bond scission of adsorbed O3 that gives O2* and O* on rhodium (211)
functional: harmonic transition-state theory on rev-vdW-DF2
remark: this method missed its lab check on barriers; it probably has a faster way to split; no saddle, as the path falls straight to the products
log10 kf(200 °C) in s⁻¹: 11.3
log10 kf(300 °C) in s⁻¹: 11.3
log10 kf(400 °C) in s⁻¹: 11.4
log10 kb (s⁻¹ per site, unit coverages) at 300 °C: -12.1
log10 of the probability of reaction per surface impingement from the gas at 300 °C: 0.0